| Crystal | Symmetry | System | Functional | Remark | Result |
|---|---|---|---|---|---|
| VPt2Si3 | Pmc21, no. 26 | - | LDA | - | volume 13.9 Å³/atom |
| HfTiGe2O8 | Immm | - | RPBE | - | volume 11.0 Å³/atom |
| KLaRu2O6 | P4/mmm, no. 123 | -3% (100) biaxial strain | PBE | - | density of states within about 0.2 eV of the Fermi level 0.549 states/eV per atom; largest spin moment on one atom 0.001 μB |
| HfTaC2 | P4/mmm, no. 123 | - | WC | - | density of states within about 0.2 eV of the Fermi level 0.270 states/eV per atom; mean Fermi velocity 7.885 10⁵ m/s |
| Au2Ga3AlP6 | Cm, no. 8 | - | r2SCAN | doubtful: it includes the strain energy of another functional's geometry | formation energy -0.24 eV/atom |
| AuZr2 | I4/mmm, no. 139 | - | r2SCAN | - | density of states within about 0.2 eV of the Fermi level 0.443 states/eV per atom; mean Fermi velocity 4.532 10⁵ m/s |
| chalcopyrite CuAlTe2 | - | -1.2% [110] uniaxial strain | SevenNet-l3i5 (machine-learned potential) | - | lowest optical phonon at the zone centre (negative if imaginary) 57.31 cm⁻¹ |
| InGa4AlN6 | P3m1, no. 156 | -3% [0001] uniaxial strain | revPBE | - | hole mass (harmonic mean over directions) 0.701 m_e |
| Ga2CO | R-3m, no. 166 | - | PBEsol | - | calculated band gap 0.00 eV |
| NbTa | P4/mmm | on the lattice of HfTa | PBEsol | - | density of states within about 0.2 eV of the Fermi level 1.489 states/eV per atom; mean Fermi velocity 4.391 10⁵ m/s |
| BaMo6S8 | R-3, no. 148 | -1% (0001) biaxial strain | r2SCAN | - | strain normal to the (0001) plane 0.392 % |
| IrCo3 | R-3m, no. 166 | - | PBE | - | volume 12.2 Å³/atom |
| TaWS3Se | P3m1 | - | PBEsol | doubtful: it includes the strain energy of another functional's geometry | formation energy -0.98 eV/atom |
| FeNi3Zn3O8 | R-3m | - | PBE+U | - | lattice constant a 6.044 Å; lattice constant c 14.71 Å |
| elpasolite Cs2LiLaCl6 | Fm-3m, no. 225 | shear strain of +2.25% between the [001] and [110] directions | LDA | - | mean electronic relative permittivity 3.058; long-wavelength refractive index (mean over directions) 1.749 |
| BaPb2Ti3O9 | Cmmm, no. 65 | - | r2SCAN | - | calculated band gap 2.04 eV |
| Mg3SeTe2 | Imm2, no. 44 | - | PBEsol | - | lowest optical phonon at the zone centre (negative if imaginary) 49.14 cm⁻¹; mean electronic relative permittivity 5.388 |
| CaCd2 | I4/mmm, no. 139 | - | PBE | - | formation energy -0.28 eV/atom |
| trigonal Te | - | -0.75% [11-20] uniaxial strain | MACE-MPA-0+D3(BJ) (machine-learned potential) | doubtful: it relaxed to a cell whose proportions differ from the given one's by over 8% | energy relative to the unstrained cell 0.108 meV/atom; uniaxial stress, positive in tension -0.140 GPa |
| Zr5Nb | Pmmm, no. 47 | - | PBE | - | density of states within about 0.2 eV of the Fermi level 1.470 states/eV per atom |
| PbSnO3 | P4mm, no. 99 | - | PBEsol | - | formation energy -1.48 eV/atom |
| As4SeS | P-3m1, no. 164 | - | PBE+D3 | - | density of states within about 0.4 eV of the Fermi level 0.348 states/eV per atom |
| WTiSe2Te2 | P3m1, no. 156 | - | rev-vdW-DF2 | - | calculated band gap 0.00 eV |
| W2Mo2Se3Te5 | Pm, no. 6 | +1% [010] uniaxial strain | rev-vdW-DF2 | - | density of states within about 0.4 eV of the Fermi level 0.318 states/eV per atom; energy relative to the unstrained cell 0.962 meV/atom; uniaxial stress, positive in tension 0.970 GPa |
| Lu2CoRu5B4 | Cmmm, no. 65 | +2% (010) biaxial strain | PBE | - | density of states within about 0.4 eV of the Fermi level 0.672 states/eV per atom |
| ZrCoH3 | Cmcm, no. 63 | - | MACE-MPA-0 (machine-learned potential) | - | formation energy -0.47 eV/atom |
| C7Si5 | Cm, no. 8 | - | PBE | - | formation energy 0.39 eV/atom |
| HfSnS4 | P-3m1 | - | r2SCAN+rVV10 | - | volume 22.6 Å³/atom |
| WMo3N4 | P-3m1 | +2% uniaxial strain along [1-100] | PBE | - | density of states within about 0.2 eV of the Fermi level 0.434 states/eV per atom; energy relative to the unstrained cell 5.719 meV/atom; uniaxial stress, positive in tension 9.101 GPa |
| In3GaS4 | Cmmm | on the lattice of In3GaSe4 | revPBE | - | calculated band gap 0.00 eV |
| CaMg2Sb2 | P-3m1, no. 164 | (10-10) in-plane biaxial strain of +2.4%, no out-of-plane cell relaxation | PBE0@PBE | - | calculated band gap 1.94 eV |
| NbSi4C3Ge2 | P3m1, no. 156 | - | GFN1-xTB (tight binding) | without LO-TO splitting | highest zone-center phonon frequency 755 cm-1 |